With r2SCAN, we obtain for the 11 non-hydroxyl O atoms (those within 4 Å of the defect) at interstitial H (charge +1; as a hydroxyl; nearest metals Zn at 2.4 Å, Zn at 2.4 Å, Zn at 2.4 Å, In at 2.5 Å and In at 2.7 Å) in a-InZnO (In:Zn = 1:3) (remark: not checked against measurements; a learned potential made the glass; without the cell's charged background, about 0.2 eV higher per unit of positive charge) an average initial-state O 1s core-level binding energy shift relative to the same atoms in the defect-free structure of 0.08 eV.
With r2SCAN, we obtain for the 10 non-hydroxyl O atoms (those within 4 Å of the defect) at interstitial H (charge +1; as a hydroxyl; nearest metals Ga at 2.4 Å, Zn at 2.7 Å, Zn at 2.8 Å, Zn at 2.9 Å and Ga at 3.0 Å) in amorphous mixed oxide of indium, gallium and zinc in the atomic proportions 3:1:1 (remark: not checked against measurements; a learned potential made the glass; without the cell's charged background, about 0.2 eV higher per unit of positive charge) an average initial-state O 1s core-level binding energy shift relative to the same atoms in the defect-free structure of 0.14 eV.
Calculations on the model's 24 O atoms bonded to two Si in the amorphous SiO2 on the channel's lower face in a stack of HfO2/SiO2 doped with La on (001)-oriented Si with PBEsol on HSE06 geometries (remark: atoms' shifts narrowly missed their lab check; one small model of the interface; includes this model's interface dipole) yield a mean O 1s binding energy shift in the initial-state approximation with respect to the average line position within the amorphous SiO2 on top of the channel of -0.18 eV, a minimum O 1s core-level binding-energy shift (initial-state approximation, referenced to the mean inside the amorphous SiO2 layer on the upper face of the channel) of -0.58 eV and a maximum O 1s BE shift without core-hole relaxation, w.r.t. the mean inside the a-SiO2 on the channel's top side of 0.12 eV.
Calculations on the 11 O atoms (those within 4 Å of the defect) at an O vacancy holding one H (charge +1; as H on metal; the missing O was bonded to 1 In and 2 Zn; nearest metals Zn at 1.8 Å, In at 2.2 Å, Zn at 2.9 Å, Ga at 3.1 Å and Ga at 3.2 Å) in InGaZnO4 in a low-density amorphous state at 5.24 g/cm³ with r2SCAN (remark: not checked against measurements; a learned potential made the glass; without the cell's charged background, about 0.2 eV higher per unit of positive charge) yield an average initial-state O 1s core-level binding energy shift relative to the same atoms in the defect-free structure of 0.19 eV.